formula, space group, case, theory, remark, result
hexagonal tungsten molybdenum carbide W4Mo3C7, P-6m2, "Hf incorporated on the W sublattice (Hf(W)) (site 2 of 2), 8.33% Hf", HSE06, -, electronic density of states near the Fermi level (within about 0.4 eV) 0.173 states/eV per atom
PdSe, P42/m, "Y substituting for Pd (site 1 of 3), 1 in 16", GAM, -, electronic density of states near the Fermi level (within about 0.4 eV) 0.277 states/eV per atom
orthorhombic CuSbSnS4, Imma, "Ti incorporated on the Sn sublattice (Ti(Sn)), 1 in 4", HSE06, "doubtful: the average over energy may be far from the value at the Fermi level itself, and can even change the other way", electronic density of states near the Fermi level (within about 0.4 eV) 0.122 states/eV per atom
tetragonal Hf-Al-Sn compound Hf12Al3Sn, P4/mmm, -, TM, -, electronic density of states near the Fermi level (within about 0.4 eV) 0.868 states/eV per atom
L21 TaCo2Al, -, "Mn incorporated on the Al sublattice (Mn(Al)), 1 in 8", HSE06, -, electronic density of states near the Fermi level (within about 0.4 eV) 0.227 states/eV per atom; spin polarization around the Fermi energy 49.96 %; total spin magnetic moment of the cell 20.01 μB; maximum site-projected spin moment 3.875 μB
triclinic Nb2W2S5Se3, P1, -, r2SCAN+SOC, -, electronic density of states near the Fermi level (within about 0.4 eV) 0.365 states/eV per atom
rhombohedral calcium gold aluminum germanide CaAuAl4Ge2, R-3m, "neutral interstitial C atom (C(i)), 32-atom cell", HSE06, -, electronic density of states near the Fermi level (within about 0.4 eV) 0.193 states/eV per atom
L10 NbIr, -, "Al incorporated on the Nb sublattice (Al(Nb)), 6.25% Al", optB88-vdW, -, electronic density of states near the Fermi level (within about 0.4 eV) 0.802 states/eV per atom
orthorhombic scandium zirconium arsenide ScZr2As, Cmcm, "Sb incorporated on the As sublattice (Sb(As)), 1 in 6", LDA, -, electronic density of states near the Fermi level (within about 0.4 eV) 0.926 states/eV per atom
LaZnAl2Si, I4mm, -, HSE06, -, electronic density of states near the Fermi level (within about 0.4 eV) 0.383 states/eV per atom
tetragonal La-Pd-Ga compound LaPdGa5, P4/mmm, "Ce incorporated on the La sublattice (Ce(La)), 1 in 4", LDA, -, electronic density of states near the Fermi level (within about 0.4 eV) 0.559 states/eV per atom
anti-CdI2-type Ti2O, -, -, LDA, -, electronic density of states near the Fermi level (within about 0.4 eV) 0.429 states/eV per atom
TiCrCo2, P4/mmm, -, r2SCAN+rVV10, doubtful, electronic density of states near the Fermi level (within about 0.4 eV) 0.419 states/eV per atom; spin polarization around the Fermi energy 65.18 %; maximum site-projected spin moment 2.444 μB
Sr2Pd4Zn3Al, P-4m2, "neutral Zn vacancy (5-fold site), 30-atom cell", r2SCAN+rVV10, -, electronic density of states near the Fermi level (within about 0.4 eV) 0.356 states/eV per atom
tetragonal Mn-Fe-Ni compound Mn5FeNi4, P4/m, -, PBEsol, -, electronic density of states near the Fermi level (within about 0.4 eV) 0.938 states/eV per atom; spin polarization around the Fermi energy 0.86 %; maximum site-projected spin moment 3.421 μB
rhombohedral palladium thallium selenide Pd3Tl2Se2, R-3m, "neutral Pd vacancy defect (Vac(Pd)), 28-atom cell", PBEsol, -, electronic density of states near the Fermi level (within about 0.4 eV) 0.487 states/eV per atom
tetragonal Rh-Co-Al compound Rh2CoAl4, P4/mmm, "neutral Al on the Co site (Al(Co)), 28-atom cell", AM05, -, electronic density of states near the Fermi level (within about 0.4 eV) 0.415 states/eV per atom; spin polarization around the Fermi energy 3.54 %; total spin magnetic moment of the cell 0.904 μB; maximum site-projected spin moment 0.410 μB
La3TiAlS7, P63, "Se substituting for S (site 3 of 3), 1 in 14", r2SCAN+rVV10, -, electronic density of states near the Fermi level (within about 0.4 eV) 0.163 states/eV per atom; spin polarization around the Fermi energy 88.35 %; total spin magnetic moment of the cell 4 μB; maximum site-projected spin moment 1.309 μB
Hf5Co2Sb, Fmmm, "Mo substituting for Hf (3-fold site), 1 in 20", r2SCAN, -, electronic density of states near the Fermi level (within about 0.4 eV) 0.879 states/eV per atom
monoclinic Ge4Bi3InTe10, Pm, "neutral Ge on the Te site (Ge(Te)) (site 10 of 10), 36-atom cell", r2SCAN+rVV10, "doubtful: the average over energy may be far from the value at the Fermi level itself, and can even change the other way", electronic density of states near the Fermi level (within about 0.4 eV) 0.256 states/eV per atom
orthorhombic scandium sulfide Sc4S3, Cmmm, "Se incorporated on the S sublattice (Se(S)) (site 1 of 2), 1 in 12", HSE06, -, electronic density of states near the Fermi level (within about 0.4 eV) 0.432 states/eV per atom
hexagonal titanium zinc indium oxide Ti4ZnInO2, P-6m2, "neutral Ti on the In site (Ti(In)), 32-atom cell", PBEsol, -, electronic density of states near the Fermi level (within about 0.4 eV) 0.626 states/eV per atom
L10 NiPt, -, "Si incorporated on the Pt sublattice (Si(Pt)), 1 in 16", GAM, -, electronic density of states near the Fermi level (within about 0.4 eV) 1.307 states/eV per atom; spin polarization around the Fermi energy -58.42 %; total spin magnetic moment of the cell 16.49 μB; maximum site-projected spin moment 0.798 μB
cubic yttrium iridium oxide Y2Ir2O7, Fd-3m, "Se incorporated on the O sublattice (Se(O)) (next to 2 Ir), 1 in 28", r2SCAN, -, electronic density of states near the Fermi level (within about 0.4 eV) 0.441 states/eV per atom